When Ti15TeO32 in Fmm2, no. 42 is calculated with r2SCANh, the volume per atom is 10.5 Å³/atom.

We ran r2SCAN+rVV10 on OsAc2N3 in Immm, no. 71 and found that its maximum local moment m_max is 0.47 Bohr magnetons, its spontaneous magnetization is 0.00 T, its Fermi-level spin polarization magnitude is 0.00 % and its energy by which FM order is favored over the best competing order is -15 meV per magnetic atom.

When H-type La2Si2O7 in P-1 is calculated with HSE06, the calculated energy gap is 6.58 eV.

When (C3AsN3BrF7)(C3AsN3F8)3 in P1 is calculated with a calculation of effective masses (r2SCAN on HSE06+D3's structure, without spin-orbit coupling), the VB1–VB2 splitting at the VBM is 0.17 eV, the minimum VB1–VB2 splitting over states near the VBM is 0.14 eV and the energy separation between the VBM and the opposite-spin valence band edge is 0.00 eV.

When Mg2PN3 in Cmc21 is calculated with r2SCAN, the electronic contribution to the dielectric constant from r2SCAN is 3.97.

When NaSiSe2 in C2/m, no. 12 is calculated with derived from HSE06, and from the study of doping limits (r2SCAN, against HSE06's band edges), the energy difference between the n-type and p-type doping limits is 1.87 eV.

We ran r2SCAN+rVV10 on Bi2Rh2Sr in P4/nmm, no. 129 and found that its density is 9.94 g/cc, its formation energy with respect to competing phases is 22 meV atom⁻¹, its crystal binding energy relative to isolated atoms is 4.21 eV per atom and its N(EF) is 0.54 per eV per atom.

We ran HSE06 on SnPbSr2Te4 in R-3m, no. 166 and found that its calculated energy gap is 1.86 eV.

When BiAc2O2 in I4/mmm, no. 139 is calculated with r2SCAN, the density is 8.84 g/cc, the formation energy with respect to competing phases is -106 meV atom⁻¹, the crystal binding energy relative to isolated atoms is 5.89 eV per atom and the N(EF) is 0.17 per eV per atom.

We ran a learned potential, on slabs that it relaxed and DFT didn't on Bi2Pt3K4 in P-62m, no. 189 (face: (0 0 1)) and found that its mean surface energy γ of the equilibrium morphology (slabs relaxed by ML force field, not by DFT) is 0.38 J/m^2, its area fraction of the dominant facet family in the Wulff shape (MLIP-relaxed slabs, no DFT relaxation) is 50 %, its Wulff shape flatness (MLIP-relaxed slabs, no DFT relaxation) is 1, its elongation of the Wulff construction from slabs optimized with a machine learning interatomic potential but not with DFT is 1.23, its Wulff particle sphericity Ψ (surface slabs relaxed by a machine-learning force field, not DFT) is 0.93 and its {001} contribution to the surface area of the equilibrium crystal shape (ECS), from slabs optimized with an ML potential rather than DFT is 12 %.

When a (001)-oriented surface of ThTb6Se8 in Cmcm, no. 63 is calculated with r2SCAN, the adsorption energy E_ads of H at the r2SCAN level is -0.35 eV.

When Cu2Fe7 in Fmmm, no. 69 is calculated with r2SCAN, the calculated energy gap is 0.00 eV.